First-principles data

According to r²SCAN, WFe$_4$Rh (F$\bar{4}$3m, no. 216) has a nearest neighbours (Fe–Fe) of 2.35 Å, a nearest neighbours (W–Fe) of 2.77 Å and a nearest neighbours (Fe–Rh) of 2.78 Å. At the r²SCAN level, Hf6CrSi2 (P-62m) shows a nearest neighbours (Hf–Cr) of 2.62 Å and a nearest neighbours (Hf–Si) of 2.78 Å. At the r²SCAN level, Ce$_9$Ni$_{26}$P$_{12}$ (P$\bar{6}$m2, no. 187) shows a nearest neighbours (Ni–P) of 2.15 Å, a nearest neighbours (Ni–Ni) of 2.38 Å, a nearest neighbours (Ce–Ni) of 2.83 Å and a nearest neighbours (Ce–P) of 2.94 Å. At the r²SCAN level, Ca$_2$ZnBiN (P4/mmm, no. 123) shows a nearest neighbours (Zn–N) of 2.03 Å, a nearest neighbours (Ca–N) of 2.52 Å and a nearest neighbours (Ca–Bi) of 3.23 Å. According to r²SCAN, ZrCuInGa (Pmmm, no. 47) has a nearest neighbours (Cu–In) of 2.86 Å and a nearest neighbours (Zr–Ga) of 2.86 Å. According to r2SCAN+U+rVV10, CsWBr6 (C2/c) has a nearest neighbours (W–Br) of 2.49 Å and a nearest neighbours (Cs–Br) of 3.70 Å. According to r2SCAN+U, BaCr(BO$_3$)$_2$ (P$\bar{1}$, no. 2) has a nearest neighbours (B–O) of 1.36 Å, a nearest neighbours (Cr–O) of 1.87 Å and a nearest neighbours (Ba–O) of 2.74 Å. At the r²SCAN level, V$_2$MnCo (P4/mmm, no. 123) shows a nearest neighbours (V–Mn) of 2.48 Å and a nearest neighbours (V–Co) of 2.50 Å. At the r²SCAN level, ZrTi$_2$Rh$_2$In$_3$ (Amm2, no. 38) shows a nearest neighbours (Ti–Rh) of 2.67 Å, a nearest neighbours (Zr–Rh) of 2.75 Å and a nearest neighbours (Rh–In) of 2.79 Å. According to r2SCAN+U, MgW$_4$O$_{12}$ (P1, no. 1) has a nearest neighbours (W–O) of 1.79 Å and a nearest neighbours (Mg–O) of 2.09 Å. According to r²SCAN, V$_2$RhGe (P2$_1$/m, no. 11) has a nearest neighbours (V–Ge) of 2.57 Å, a nearest neighbours (Rh–Ge) of 2.58 Å and a nearest neighbours (V–V) of 2.58 Å. According to r2SCAN+U, CaCrSi$_2$O$_6$ (C2/c, no. 15) has a nearest neighbours (Si–O) of 1.58 Å, a nearest neighbours (Cr–O) of 2.03 Å and a nearest neighbours (Ca–O) of 2.29 Å. According to r²SCAN, Gd$_2$Ni$_2$Sn (Cmmm, no. 65) has a nearest neighbours (Ni–Ni) of 2.46 Å, a nearest neighbours (Ni–Sn) of 2.76 Å and a nearest neighbours (Gd–Ni) of 2.85 Å. At the r²SCAN level, Ca3IrGa2 (Pnma) shows a nearest neighbours (Ir–Ga) of 2.47 Å and a nearest neighbours (Ca–Ir) of 2.99 Å. At the r²SCAN level, Ti$_{11}$Fe$_4$Zn$_9$ (Cmmm, no. 65) shows a nearest neighbours (Ti–Fe) of 2.38 Å, a nearest neighbours (Fe–Zn) of 2.62 Å, a nearest neighbours (Zn–Zn) of 2.62 Å and a nearest neighbours (Ti–Zn) of 2.69 Å. At the r²SCAN level, TaRh$_2$Au (Pmmn, no. 59) shows a nearest neighbours (Ta–Rh) of 2.71 Å and a nearest neighbours (Rh–Au) of 2.73 Å. According to r²SCAN, Sc2HfCo3 (P4/mmm) has a nearest neighbours (Hf–Co) of 2.69 Å and a nearest neighbours (Sc–Co) of 2.72 Å. At the r2SCAN+U level, Na$_4$Al$_3$Cr(P$_2$O$_7$)$_4$ (P1, no. 1) shows a nearest neighbours (P–O) of 1.50 Å, a nearest neighbours (Al–O) of 1.85 Å, a nearest neighbours (Cr–O) of 1.93 Å and a nearest neighbours (Na–O) of 2.30 Å. According to r²SCAN, Ti2AuN (R-3m, #166) has a nearest neighbours (Ti–N) of 2.08 Å and a nearest neighbours (Ti–Au) of 2.84 Å. According to r²SCAN, TiPd$_2$Ag (P4/mmm, no. 123) has a nearest neighbours (Ti–Pd) of 2.70 Å and a nearest neighbours (Pd–Ag) of 2.78 Å. According to r²SCAN, Ca5AgSn4 (P4/mmm) has a nearest neighbours (Ca–Ag) of 3.17 Å and a nearest neighbours (Ca–Sn) of 3.30 Å. According to r2SCAN+U, Sr$_3$ZnCoO$_6$ (C2/c, no. 15) has a nearest neighbours (Co–O) of 1.89 Å, a nearest neighbours (Zn–O) of 2.12 Å and a nearest neighbours (Sr–O) of 2.50 Å. According to r²SCAN, Zr$_2$CoNi (Amm2, no. 38) has a nearest neighbours (Co–Ni) of 2.65 Å, a nearest neighbours (Zr–Co) of 2.67 Å and a nearest neighbours (Zr–Ni) of 2.67 Å. At the r²SCAN level, YAl$_3$Ge$_3$ (R$\bar{3}$, no. 148) shows a nearest neighbours (Al–Ge) of 2.51 Å and a nearest neighbours (Y–Ge) of 2.95 Å.